Calculated properties

We ran r2SCAN on LaFe3O6 (P3m1) (remark: not the ground state) and found that its magnetization M is 1.5 μB/atom.

We ran PBE on AlGa$_{3}$Sb$_{4}$ (#215) and found that its volume per atom is 30 Å^3/atom.

We ran r2SCAN on CNbZr (#156) and found that its E$_{form}$ is -0.6 eV atom⁻¹.

When Au$_{2}$Se$_{3}$ (#43) is calculated with PBE, the E$_{form}$ is 0.1 eV atom⁻¹.

When Cs2PtH3F3 (Fmm2) is calculated with optB88-vdW, the calculated min. direct gap is 2.659 eV.

We ran LAK on HfN$_{2}$V (#187) (remark: doubtful: it includes the strain energy of another functional's geometry) and found that its E$_{form}$ is -1.3 eV atom⁻¹.

We ran PBEsol on Ba3Zr2Te7 (I4/mmm) and found that its DOS within ~0.4 eV of E$_{F}$ is 0.211 states/eV per atom.

When Pb$_{2}$Sb$_{2}$SnTe$_{6}$ (#160) is calculated with LDA, the DOS within ~0.4 eV of E$_{F}$ is 0.236 states/eV per atom.

We ran PET-OMAD-S (machine-learned potential) on CaLaCu4Ge4 (C2/m) and found that its volume per atom is 17 Å^3/atom.

When Mo$_{3}$Ta (#65) is calculated with WC, the DOS within ~0.2 eV of E$_{F}$ is 0.472 states/eV per atom and the Fermi velocity averaged over the Fermi surface is 7.100 10⁵ m/s.

When CoTa (#187) is calculated with WC, the DOS within ~0.2 eV of E$_{F}$ is 1.437 states/eV per atom, the Fermi velocity averaged over the Fermi surface is 2.794 10⁵ m/s, the spin polarization near the Fermi level is -15.54 % and the largest atomic spin magnetic moment is 0.673 μB.

When NaBiSn2O6 (P4mm) (at 4.5 GPa) is calculated with PBE0@PBE, the calculated min. direct gap is 4.786 eV.

We ran TPSS on cubic O$_{3}$SrTi and found that its calculated energy band gap is 1.9 eV. Experiment gives it a band gap of 3.2 eV (298 K).

We ran PBEsol on BiFeO$_{6}$Sr$_{2}$ (#123) and found that its E$_{form}$ is -1.9 eV atom⁻¹.

When O$_{6}$RuSr$_{2}$Zr (#12) (+1% uniaxial strain along [100]) is calculated with PBE, the distance from O to its farthest first-shell neighbor is 2.096 angstrom and the mean strain normal to the load axis is -0.298 %.

When PdPtS$_{4}$ (#14) is calculated with HSE06@PBE, the calculated min. direct gap is 1.902 eV.